Relaxed structures from a DFT study of Al(CH3)2Cl adsorbed on Al-terminated θ-CuAl2(001) precovered with 2.2 Me-amd per nm²

They can include metastable forms and reference structures, such as a clean host or a free molecule. Learned potentials proposed many of the starting structures, and made any amorphous part.

A slab (Al80C16Cu30H36N8), relaxed in rev-vdW-DF2 with the first 60 atoms held:
170
Lattice="13.5152 0 0 0 13.5152 0 0 0 27.5" pbc="T T F"
Al 2.275 0.068 6
Al 5.474 0.428 6
Al 13.447 2.275 6
Al 3.131 2.635 6
Al 7.681 2.771 6
Al 10.88 3.131 6
Al 5.338 4.978 6
Al 8.537 5.338 6
Al 13.087 5.474 6
Al 2.771 5.834 6
Al 10.744 7.681 6
Al 0.428 8.041 6
Al 4.978 8.177 6
Al 8.177 8.537 6
Al 2.635 10.384 6
Al 5.834 10.744 6
Al 10.384 10.88 6
Al 0.068 11.24 6
Al 8.041 13.087 6
Al 11.24 13.447 6
Cu 0 0 7.218
Cu 9.461 1.352 7.218
Cu 5.406 2.703 7.218
Cu 1.352 4.055 7.218
Cu 10.812 5.406 7.218
Cu 6.758 6.758 7.218
Cu 2.703 8.109 7.218
Cu 12.164 9.461 7.218
Cu 8.109 10.812 7.218
Cu 4.055 12.164 7.218
Al 3.987 0.924 8.435
Al 7.186 1.284 8.435
Al 11.736 1.419 8.435
Al 1.419 1.779 8.435
Al 9.393 3.627 8.435
Al 12.591 3.987 8.435
Al 3.627 4.122 8.435
Al 6.826 4.482 8.435
Al 1.284 6.33 8.435
Al 4.482 6.69 8.435
Al 9.033 6.826 8.435
Al 12.232 7.186 8.435
Al 6.69 9.033 8.435
Al 9.889 9.393 8.435
Al 0.924 9.529 8.435
Al 4.122 9.889 8.435
Al 12.096 11.736 8.435
Al 1.779 12.096 8.435
Al 6.33 12.232 8.435
Al 9.529 12.591 8.435
Cu 0 0 9.653
Cu 9.461 1.352 9.653
Cu 5.406 2.703 9.653
Cu 1.352 4.055 9.653
Cu 10.812 5.406 9.653
Cu 6.758 6.758 9.653
Cu 2.703 8.109 9.653
Cu 12.164 9.461 9.653
Cu 8.109 10.812 9.653
Cu 4.055 12.164 9.653
Al 2.276 0.104 10.768
Al 5.475 0.449 10.838
Al 13.443 2.249 10.834
Al 3.124 2.644 10.828
Al 7.687 2.762 10.841
Al 10.896 3.114 10.794
Al 5.324 4.997 10.773
Al 8.538 5.311 10.821
Al 13.089 5.457 10.827
Al 2.793 5.834 10.778
Al 10.727 7.691 10.8
Al 0.423 7.997 10.8
Al 4.981 8.2 10.824
Al 8.204 8.547 10.782
Al 2.648 10.386 10.818
Al 5.833 10.757 10.85
Al 10.405 10.885 10.827
Al 0.066 11.227 10.834
Al 8.027 13.116 10.783
Al 11.24 13.431 10.804
Cu 10.773 5.388 12.148
Cu 6.748 6.783 12.128
Cu 2.731 8.104 12.116
Cu 12.16 9.442 12.109
Cu 8.139 10.836 12.131
Cu 9.506 1.372 12.152
Cu 5.384 2.695 12.165
Cu 1.369 3.995 12.163
Cu 4.115 12.164 12.171
Cu 13.464 13.455 12.155
Al 12.514 3.803 12.949
Al 3.665 1.021 13.012
Al 3.732 4.448 12.996
Al 6.94 4.484 12.952
Al 9.104 7.078 13.014
Al 6.617 9.109 12.97
Al 0.949 9.535 13.031
Al 1.796 12.035 12.984
Al 6.478 12.571 13.036
Al 9.683 12.562 12.964
Al 1.282 6.311 13.088
Al 12.29 7.155 13.071
Al 9.492 3.58 13.299
Al 4.038 9.905 13.296
Al 12.19 11.604 13.349
Al 11.709 1.222 13.364
Al 7.35 1.603 13.424
Al 1.081 1.769 13.408
Al 4.544 7.02 13.41
Al 10.015 9.616 13.363
N 3.995 9.746 15.249
N 11.931 1.08 15.314
N 0.616 1.885 15.316
N 7.498 2.132 15.318
N 9.4 3.497 15.257
H 10.992 4.852 15.259
N 4.64 7.492 15.315
N 10.245 9.997 15.274
N 12.274 11.166 15.268
H 3.724 11.82 15.268
H 9.916 0.525 15.412
H 5.633 1.185 15.415
H 2.407 2.967 15.406
H 8.224 9.486 15.441
H 0.461 12.368 15.443
H 5.554 5.615 15.457
C 8.41 2.899 15.936
C 4.323 8.641 15.933
C 11.33 10.462 15.911
C 13.034 1.471 15.969
C 10.337 4.353 15.987
C 3.816 10.997 15.992
C 13.42 11.634 16.044
C 10.773 0.634 16.092
C 6.357 1.648 16.103
C 1.694 2.498 16.101
C 5.165 6.393 16.132
C 9.117 9.525 16.084
H 0.605 10.813 16.285
H 9.273 8.504 16.482
H 5.836 2.464 16.632
H 9.828 5.143 16.567
H 2.9 10.993 16.61
H 4.678 11.224 16.642
H 10.944 13.165 16.562
H 2.26 1.757 16.694
H 10.985 3.773 16.671
H 6.648 0.873 16.835
H 1.32 3.287 16.775
H 4.386 5.917 16.755
H 5.997 6.717 16.782
H 10.487 1.356 16.874
H 8.894 10.209 16.919
H 13.119 12.126 16.985
C 8.274 3.14 17.422
C 4.39 8.704 17.442
C 11.502 10.184 17.388
C 13.051 1.482 17.482
H 7.597 3.994 17.603
H 12.547 9.932 17.609
H 10.875 9.349 17.714
H 5.4 9.005 17.771
H 3.682 9.437 17.843
H 12.318 0.789 17.907
H 0.527 1.212 17.864
H 7.849 2.27 17.934
H 12.818 2.491 17.865
H 9.236 3.38 17.887
H 4.17 7.731 17.894
H 11.242 11.064 18.002
